DFT results

compound, system, method, remark, result
ordinary Al–O bond near the interface between the Al₂O₃ film and the As-terminated In₀.₅Ga₀.₅As(001) surface, "1.0 Å into the amorphous Al2O3 from interface 1, the upper As-terminated (001) face of In0.5Ga0.5As against Al2O3, total charge 0, reaction: Al-O + HCl → Al-Cl + H-O", HISS, "one path at one site in one model; the bonds that change differ from those named; an end point may not be fully relaxed; more than one step, with one saddle converged; the path dips below its start; not checked against measurements", "Ea,fwd 1.63 eV"
a Si dangling bond (backed by three O) near the interface of SiO2 on Si0.75Ge0.25(001) strained to Si, "3.6 Å into the amorphous SiO2 from interface 2, total charge +1, reaction: Si-H → bare Si + H on a nearby anion", HISS, "one path at one site in one model; a carrier stays in the bands, so the reacting atoms have another charge; the same calculation in HSE06 missed its lab check", "Ea,fwd 4.08 eV; activation energy of the reverse reaction 1.33 eV; energy difference between final and initial states, E_f − Ei 2.75 eV"